When Cs2MnP2O7 (Pmmn) is calculated with r2SCAN+U, the density ρ is 2.93 g cm⁻³ and the formation energy with respect to competing phases is 74 meV/atom. Experimentally, Cs2MnP2O7 (Pnma) has a density of 3.775 g/cm³ (calculated from X-ray cell).
We ran r2SCAN+D4 on AsI3 (Fdd2) and found that its density ρ is 4.78 g cm⁻³ and its formation energy with respect to competing phases is 5 meV/atom. Experimentally, AsI3 (D0_5, trigonal, R-3) has a density of 4.702 g/cm³.
When rock-salt CrS is calculated with DFT-r2SCAN, the density ρ is 4.33 g cm⁻³, the formation energy with respect to competing phases is 2 meV/atom, the energy of cohesion is 4.11 eV/atom and the electronic DOS g(EF) is 0.38 per eV per atom. Experimentally, CrS (monoclinic, C2/c) has a density of 4.09 g/cm³ (theoretical density). Experimentally, CrS (phase not stated) has a cohesive energy of 824 kJ/mol (heats of formation).
When HgGdCsS3 (Cmcm) is calculated with r2SCAN+rVV10, the density ρ is 5.72 g cm⁻³, the formation energy with respect to competing phases is 0 meV/atom and the energy of cohesion is 4.02 eV/atom.
When Li2SiN2 (Pna21) is calculated with DFT-r2SCAN, the density ρ is 2.59 g cm⁻³, the formation energy with respect to competing phases is 34 meV/atom and the energy of cohesion is 4.56 eV/atom.
We ran DFT-r2SCAN on Zn10Pd7Ca2 (R3m) and found that its density ρ is 8.09 g cm⁻³, its formation energy with respect to competing phases is 55 meV/atom, its energy of cohesion is 3.02 eV/atom and its electronic DOS g(EF) is 0.45 per eV per atom.
We ran DFT-r2SCAN on EuMgS2O8 (P-3) and found that its density ρ is 4.05 g cm⁻³, its formation energy with respect to competing phases is 7 meV/atom and its energy of cohesion is 4.94 eV/atom.
We ran DFT-PBE on CoCr3Sb4 (P63/mmc) and found that its density ρ is 7.48 g cm⁻³, its formation energy with respect to competing phases is 140 meV/atom, its energy of cohesion is 3.47 eV/atom and its electronic DOS g(EF) is 0.70 per eV per atom.